Calculated properties

[r2SCAN0] Cd2Al8As7PS2 (Pm) (remark: doubtful: it includes the strain energy of another functional's geometry): ΔE_mix vs. R3m CdAl₄P₄S and R3m CdAl₄As₄S = 1.290 meV/atom